Calculated properties

[DFT (r2SCAN)] Y8Ag2In (C2/m, monoclinic): closest Y–Ag contact distance = 2.84 Å, closest Y–In contact distance = 3.17 Å
[DFT (r2SCAN)] Tl2Ba3SrCu2HgO10 (I4mm, tetragonal): closest Cu–O contact distance = 1.93 Å, closest Hg–O contact distance = 1.97 Å, closest Tl–O contact distance = 2.00 Å, closest Sr–O contact distance = 2.56 Å, closest Ba–O contact distance = 2.70 Å
[DFT (r2SCAN)] Sr7Pt3 (Pnma, orthorhombic): closest Sr–Pt contact distance = 3.02 Å
[r2SCAN+rVV10] UP2S7 (Fddd, orthorhombic): closest P–S contact distance = 2.00 Å, closest U–S contact distance = 2.81 Å
[DFT (r2SCAN)] TaFeRuGe (F-43m, cubic): closest Fe–Ge contact distance = 2.63 Å, closest Ta–Fe contact distance = 2.63 Å, closest Ta–Ru contact distance = 2.63 Å
[DFT (r2SCAN)] HfNi6Ge4 (P-6m2, hexagonal): closest Ni–Ge contact distance = 2.28 Å, closest Hf–Ge contact distance = 2.85 Å
[DFT (r2SCAN)] Sr2Au3Zn4Al (P-4m2, tetragonal): closest Au–Zn contact distance = 2.61 Å, closest Zn–Al contact distance = 2.62 Å, closest Sr–Au contact distance = 3.31 Å
[DFT (r2SCAN)] Zr2FeCo2 (Immm, orthorhombic): closest Fe–Co contact distance = 2.36 Å, closest Zr–Co contact distance = 2.68 Å
[r2SCAN+rVV10] C5H13KN2O9P2 (P-1, triclinic): closest K–O contact distance = 2.68 Å
[r2SCAN+rVV10] CsSrPuCl6 (P-31c, trigonal): closest Pu–Cl contact distance = 2.73 Å, closest Sr–Cl contact distance = 2.88 Å, closest Cs–Cl contact distance = 3.43 Å
[DFT (r2SCAN)] YNiRuB2 (I-4m2, tetragonal): closest Ni–B contact distance = 2.08 Å, closest Ru–B contact distance = 2.08 Å, closest Y–B contact distance = 2.95 Å
[r2SCAN+rVV10] C10H12AgAsF6N4 (C2/c): closest N–H contact distance = 1.01 Å, closest C–H contact distance = 1.08 Å, closest C–N contact distance = 1.35 Å, closest As–F contact distance = 1.73 Å, closest Ag–N contact distance = 2.13 Å
[r2SCAN+rVV10] KEuPSe4 (Pnma): closest P–Se contact distance = 2.19 Å, closest Eu–Se contact distance = 3.07 Å, closest K–Se contact distance = 3.38 Å
[DFT (r2SCAN)] ThMn12-type YFe12: shortest Fe–Fe bond length = 2.39 Å, closest Y–Fe contact distance = 3.04 Å
[DFT (r2SCAN)] La2RhIn3 (Pmm2, orthorhombic): closest Rh–In contact distance = 2.73 Å, shortest In–In bond length = 2.87 Å, closest La–Rh contact distance = 3.01 Å, closest La–In contact distance = 3.23 Å
[DFT (r2SCAN)] Ni4Al3Si (P4/mmm, tetragonal): closest Ni–Si contact distance = 2.38 Å, closest Ni–Al contact distance = 2.46 Å